## Sc4Ir2Rh (R-3m), (0001) surface, 14.6 Å film
optB88-vdW results
DOS within ~0.2 eV of EF: 0.522 states/eV per atom

## Zn2CuTa, film with its surfaces parallel to the (110) planes, thickness of about 8 Å, with substitution of the outermost Cu by Ni
DFT-r2SCAN results
DOS within ~0.2 eV of EF: 0.509 states/eV per atom